First-principles data

Formula & System & Functional & Remark & Result \\
\hline
hydrogen-terminated silicon (100)-(2×1) with one hydrogen atom at each end of every dimer & band of the bend of SiH bonded to three Si (16 modes per cell), 1.2 nm² per periodic cell & rev-vdW-DF2 & - & harmonic wavenumber (intensity-weighted mean) 595 cm-1 \\
MoI$_2$* dissociation to MoI* and I* on the Mo/N termination of β-Mo$_2$N(001) & - & harmonic transition-state theory on RPBE//rev-vdW-DF2 & the program warned about an electronic state & log10 of the forward rate constant in s⁻¹ (200 °C) 10.1; log10 of the forward rate constant in s⁻¹ (300 °C) 10.5; log10 of the forward rate constant in s⁻¹ (400 °C) 10.8 \\
monoclinic zirconium(IV) oxide & hydrogen-chlorine pair (H$_{\mathrm{i}}$–Cl$_{\mathrm{O}}$), charge 0, at a 3-fold site of O, C1 symmetry, local vibrational mode: the highest of 3 & PBEsol at r²SCAN's lattice & - & harmonic wavenumber (72-site cell, one k-point) 1458 cm-1 \\
reaction Ru(Me-amd)2* + O* → Ru(CH3NC(CH2)NCH3)(Me-amd)* + OH* on Ru(10-11) & Me-amd: N,N'-dimethylacetamidinate & r²SCAN+rVV10//rev-vdW-DF2 & the same calculation in rev-vdW-DF2 missed its lab check; a lower path, on which other bonds change too, may exist & activation barrier from the separately adsorbed reactants 1.43 eV \\